Task: estimate the r2SCAN (our DFT code, unrelaxed) result for the As dopant occupying Si site 2 in the film of an a-Ti$_{0.50}$(Si,Ge)0.50-on-Si$_{0.5}$Ge$_{0.5}$ contact (coordination 1 Ti + 2 Ge + 2 Si, sample 15).
Answer: segregation energy with respect to a bulk site -0.61 eV and Φ$_{Bn}$ shift -0.280 eV

Q: What does HSE give for Ga hopping along Si²⁺-CH2(for O)-Si²⁺ at a thick Si(001)/SiO2 interface, model F (across 12: Si-O-Si 141°) at -0.1% strain with charge +1?
A: The form. energy (ref. atom in c-Si and same-charge host) is 2.36 eV, the energy change ΔE of the diffusion jump is -1.19 eV and the diffusion barrier is 0.22 eV.

Task: estimate the LDA (SIESTA, unrelaxed, basis: single-ζ polarised, mesh ang: 28, reach ang: 9, transmission mesh ang: 130) result for the molybdenum grain boundary with Σ7 misorientation and boundary plane (123).
Answer: specific resistance γ$_{R}$ 0.687 fΩ m²

Q: What does HSE06 (VASP, on relaxed structures, arrangements: 3, force limit: 0.02, spin orbit: False) give for Ga migration along Si⁴⁺-O-Si⁴⁺ in amorphous SiO$_{2}$ containing an oxygen vacancy (across site 47, Si-O-Si angle 167°)?
A: The energy change ΔE of the diffusion jump is -0.650 eV.

Q: What does r2SCAN (VASP) give for oxygen on Ru(0001) at +2% strain, after 30 L of O2 at 200 K?
A: The differential adsorption energy of atomic oxygen at the coverage reached is -2.15 eV and the average adsorption energy per O atom is -2.66 eV.

Task: estimate the HSE06 (VASP, unrelaxed, k points: 2) result for the Ga dopant occupying the Ge position at site 1, next to 5 Ti and 1 Ge, within amorphous Ti$_{0.50}$(Si,Ge)0.50 in contact with Si$_{0.5}$Ge$_{0.5}$ (sample 13).
Answer: segregation energy with respect to a bulk site -0.79 eV and Φ$_{Bn}$ shift 0.012 eV

Q: What does r2SCAN (our DFT code, cutoff ev: 700) give for O* on strained Re(0001) (ε = +2%)?
A: The O adatom adsorption energy (1/4 ML) is -4.01 eV and the O adsorption energy (θ = 1/4 → 1/2 ML) is -3.98 eV.

Task: estimate the HSE06 (VASP, free layers: 2, layers: 4) result for oxygen on a monolayer of Tc on Ir(111).
Answer: differential O adsorption energy from 1/2 to 1 ML -2.98 eV

Q: What does ωB97M-V (PySCF) give for H3Si-OH?
A: The Si–O bond strength is 5.264 eV.

Q: What does r2SCAN (VASP, relaxed, k points: 4) give for silicon contacted by amorphous Ti$_{0.50}$Si$_{0.50}$ (sample 1) with As in place of Si at site 1 of plane 2 (4 neighboring Si atoms)?
A: The segregation energy with respect to a bulk site is -0.63 eV, the Φ$_{Bn}$ shift is -0.102 eV and the extra volume due to the impurity atom is 3.52 Å³.

Q: What does r2SCAN (VASP, on a learned potential's structure, repeats: 2x2x1) give for the O hop through the O-Si(IV)-O unit in amorphous SiO$_{2}$ (structure D, site 80, ∠Si-O-Si = 128° and 124°)?
A: The ΔE$_{f}$ referenced to the same atom in the Si crystal is 4.11 eV.

Q: What does r2SCAN (VASP, relaxed, arrangements: 3) give for the Si³⁺–O–Si⁴⁺ migration path of Si in model D of the Si(110)–SiO$_{2}$ interface (across 7, θ(Si–O–Si) = 127°) at a strain of -3.0%?
A: The ΔE$_{f}$ referenced to the same atom in the Si crystal is 4.66 eV.

Task: estimate the HSE06 (VASP, on relaxed structures, arrangements: 3, test path: True) result for phosphorus diffusion via the Si²⁺–O–Si⁴⁺ bridge (across site 32, ∠Si–O–Si = 157°) in Si(110)/SiO$_{2}$ interface model A.
Answer: diffusion barrier 1.20 eV

Q: What does r2SCAN (our DFT code, on a learned potential's structure, mesh ang: 48) give for a (11$\bar{2}$4) Ru GB with C solute in interstitial void 2?
A: The grain boundary segregation energy per defect is -1.26 eV.

Q: What does the mean of r2SCAN and BEEF-vdW give for chemisorbed oxygen on Os/Re(0001) capped with one monolayer of Re (-1% strain)?
A: The O adatom adsorption energy (1/4 ML) is -3.48 eV, the ν$_{⊥}$(O) at 1/4 ML is 547 cm⁻¹ and the surface–subsurface layer swap energy with adsorbed O is 0.35 eV per atom.

Q: What does HSE06 + spin-orbit coupling give for Se for Ge in plane 5 (site 8, with 1 Ge and 3 Si as neighbours) at a contact of amorphous Ti0.50(Si,Ge)0.50 on Si0.5Ge0.5, wide sample 3?
A: The segregation energy with respect to a bulk site is -0.73 eV and the Φ$_{Bn}$ shift is -0.714 eV.

Task: estimate the LDA (CP2K, on a learned potential's structure, f shell: True) result for the Mo Σ17(410) GB with interstitial O at site 1 and substitutional S at the small-volume site.
Answer: specific resistance γ$_{R}$ 0.99 fΩ m²

Q: What does r2SCAN (our DFT code, on a learned potential's structure, grain ang: 15, mesh ang: 32, relaxed ang: 11) give for a Σ11(332) GB in Rh (configuration 2) containing interstitial C (site 1) and H (site 2), with S and C substituting for Rh at the open and compressed sites, respectively?
A: The grain boundary segregation energy per defect is -0.32 eV and the γ$_{GB}$ is 0.88 J m-2.

Task: estimate the r2SCAN (CP2K, relaxed, arrangements: 3, test path: True) result for sulfur diffusing across site 12 along the 136° Si³⁺-O-Si⁴⁺ bridge at the SiO$_{2}$/Si(110) interface (model C).
Answer: diffusion barrier 0.88 eV

Task: estimate the r²SCAN result for a (21$\bar{3}$0) Ru GB with O solute in interstitial void 1.
Answer: grain boundary segregation energy per defect -2.18 eV, γ$_{GB}$ 0.73 J m-2 and excess free volume 0.423 Å

Q: What does r2SCAN (CP2K, relaxed, arrangements: 3) give for As migrating at the Si(001)–SiO$_{2}$ boundary (path Si⁰→Si³⁺→O, model A, entry #5, r(Si–Si) = 2.33 Å, θ(Si–O–Si) = 131°)?
A: The energy change ΔE of the diffusion jump is 2.75 eV.

Task: estimate the r²SCAN result for P substituting for Ge in plane 1 at the interface of amorphous Ti$_{0.50}$(Si,Ge)0.50 on Si$_{0.5}$Ge$_{0.5}$ (site 3, with 1 Ti, 2 Ge and 2 Si neighbors, sample 17).
Answer: extra volume due to the impurity atom 4.97 Å³, residual energy after dopant removal 7e-05 eV and unrecovered volume change after removing the dopant (magnitude) 0.12 Å³

Q: What does r2SCAN (our DFT code, on VASP's structure, k points: 4) give for silicon contacted by amorphous Ti$_{0.50}$Si$_{0.50}$ (sample 14) with B in place of Si at site 4 of plane 3 (4 neighboring Si atoms)?
A: The segregation energy with respect to a bulk site is -0.52 eV and the Φ$_{Bn}$ shift is 0.300 eV.

Q: What does r2SCAN (VASP, free layers: 2, k points: 12, layers: 4) give for O* on strained Pd(111) (ε = +3%)?
A: The O adatom adsorption energy (1/4 ML) is -1.72 eV and the ν$_{⊥}$(O) at 1/4 ML is 418 cm⁻¹.

Q: What does r2SCAN (VASP, relaxed) give for S for Ge in the film (site 2, with 2 Ni and 3 Ge as neighbours) at a contact of amorphous Ni0.50Ge0.50 on Ge, sample 3?
A: The segregation energy with respect to a bulk site is -1.84 eV, the Φ$_{Bn}$ shift is -0.133 eV and the extra volume due to the impurity atom is -3.85 Å³.

Task: estimate the PET-MAD (a learned potential, grain ang: 18, relaxed ang: 12) result for a Σ5(210) grain boundary in Cu with S at interstitial site 1 (2-fold supercell).
Answer: grain boundary segregation energy per defect -0.81 eV and excess free volume 0.786 Å

Q: What does r2SCAN (our DFT code, cutoff ev: 600, free layers: 2, k points: 12, layers: 4) give for chemisorbed oxygen on Rh/Re(0001) capped with one monolayer of Re (-1% strain)?
A: The O adatom adsorption energy (1/4 ML) is -3.74 eV and the ν$_{⊥}$(O) at 1/4 ML is 533 cm⁻¹.

Q: What does kinetic Monte Carlo on r2SCAN (VASP) give for the oxygen adlayer formed by exposing Pt(111) to 1 langmuirs of O$_{2}$ at 350 K?
A: The θ$_{O}$ is 0.01 ML.

Q: What does r²SCAN give for a Σ9(114) grain boundary in Mo with substitutional S at the loose site?
A: The grain boundary segregation energy per defect is -1.64 eV, the γ$_{GB}$ is 0.87 J m-2, the excess free volume is 1.33 Å and the specific resistance γ$_{R}$ is 0.958 fΩ m².

Q: What does r2SCAN (our DFT code, on a learned potential's structure) give for a Σ11(113) grain boundary in Ir with C in hole 1?
A: The specific resistance γ$_{R}$ is 0.502 fΩ m².

Q: What does r²SCAN give for a Σ3(111) molybdenum grain boundary with carbon segregated to interstitial site 1?
A: The grain boundary segregation energy per defect is -2.16 eV, the excess free volume is 0.450 Å and the specific resistance γ$_{R}$ is 1.034 fΩ m².

Q: What does CCSD(T) (PySCF, basis: cc-pV(T+d)Z) give for the insertion of GaH into H3C-SiH3?
A: The net energy change from reactants to products is -58.56 kJ/mol.